compound  space group  case  experiment  theory  remark  formation energy [eV/atom]
BaPdZn2  Cmcm  -  -  GGA-PBEsol  -  -0.4
Ga3TeSeS  Cm, no. 8  free-standing 2D crystal, 1-layer  -  PBEsol+D3(BJ)  doubtful: it includes the strain energy of another functional's geometry  -0.4
InCrO3  R-3, no. 148  -  -  GGA-PBEsol  -  -1.8
Sr2Y2Cu2SeSTe4  Amm2, no. 38  -  -  PET-OMat-S+D3(BJ) (machine-learned potential)  -  -1.4
PbSbO2I  Cmcm  -  -  LDA  doubtful: it includes the strain energy of another functional's geometry  -1.5
Pt3AgCu4  Pmm2, no. 25  -  -  LDA  doubtful: it includes the strain energy of another functional's geometry  0.0
BaAl2Se4  Cccm, no. 66  -  -  r²SCAN  -  -1.5
Au2AgZn  R-3m, no. 166  -  -  SG4  doubtful: it includes the strain energy of another functional's geometry  -0.1
Rb4Al5In  Imm2, no. 44  -  -  PBEsol+D3(BJ)  doubtful: it includes the strain energy of another functional's geometry  0.1
LaCrO4  P21/c  -  -  r²SCAN  -  -2.8
Zr4Ti3SnO16  Pmm2, no. 25  -  -  HSE06  -  -3.1
CoMg4  Pm-3m, no. 221  -  -  mBEEF  -  0.3
ScMnSi  P4/nmm  -  -  HSE06  doubtful: it includes the strain energy of another functional's geometry  -0.4
Cs2ZnF5  P4/mmm, no. 123  -  -  TM  doubtful: it includes the strain energy of another functional's geometry  -2.4
Mg2VBr6  C2/m  -  -  r2SCAN+D3(BJ)  -  -1.8
Zr2AlSi2  C2/c, no. 15  -  -  PET-OMAD-S (machine-learned potential)  -  -0.8
NbRu6Al5  Immm  -  -  r2SCAN+SOC  doubtful: it includes the strain energy of another functional's geometry  -0.7
Ti5Pd3  P4/mmm  -  -  HSE06  doubtful: it includes the strain energy of another functional's geometry  -0.5
CuSbTe  Pnma, no. 62  -  -  HSE06  -  -0.2
MgHgZnTe3  Cm, no. 8  -  -  HSE06  -  -0.6
MoFePtNi  I-4m2, no. 119  -  -  BEEF-vdW  doubtful: it includes the strain energy of another functional's geometry  -0.1
YPd2Ga  Pnma  -  -  optPBE-vdW  doubtful: it includes the strain energy of another functional's geometry  -0.9
Li2Cd2In2Te5Se  P1, no. 1  -  -  GGA-PBEsol  -  -0.6
CsHO  Pnma, no. 62  -  CsHO (Cmcm): formation enthalpy = -97.2 kcal/mol, or -1.41 eV/atom (298 K)  r2SCAN+rVV10  -  -1.5